Simulation summary

According to r2SCAN with HSE06 band edges, the point defect Ge(i) in sillenite Bi12GeO20 (in the growth environment that most promotes this defect) has an E_form (EF at midgap) of 1.75 eV. According to r2SCAN with HSE06 band edges, the point defect Zr(Mg) in ZrMg6O8 (Fm-3m, No. 225) (in the growth environment that most promotes this defect) (remark: The perfect crystal gains by a distortion that a defect or a carrier set off in another calculation, so it is probably unstable at 0 K, and these numbers are for the undistorted form) has an E_form (EF at midgap) of -1.13 eV. At the r2SCAN+rVV10 with HSE06 band edges level, the point defect Te(Bi) in Bi6TeO12 (R-3, No. 148) (in the growth environment that most promotes this defect) shows an E_form (EF at midgap) of 0.53 eV. At the r2SCAN with HSE06 band edges level, Cu-site Er in Cu3PSe2S2 (Pmn21) (under growth conditions most conducive to the defect, on the 2a site at (0, 0.17, 0)) (remark: further charges may be stable) shows an E_form (EF at midgap) of 2.87 eV. According to r2SCAN with HSE06 band edges, the point defect Mg(Y) in Ti3Y4GeO14 (R-3m, No. 166) (at (0, 0, 0) on Wyckoff site 3a, growth optimized to form this defect) has an E_form (EF at midgap) of 0.21 eV. According to r2SCAN+rVV10 with HSE06 band edges, the point defect Va(Sr) in LaSrSbTe (R3m, No. 160) (in the growth environment that most promotes this defect) has an E_form (EF at midgap) of 2.28 eV. At the r2SCAN with HSE06 band edges level, Cl on O's site in CdSO4·H2O (P21/c) (site 4e at 0.28 0.1 0.23, in the growth that favours it most) shows an E_form (EF at midgap) of 1.50 eV. According to r2SCAN with HSE06 band edges, the point defect In(Cd) in SnCdF6 (R-3, No. 148) (in the growth environment that most promotes this defect) (remark: further charges may be stable) has an E_form (EF at midgap) of -1.56 eV.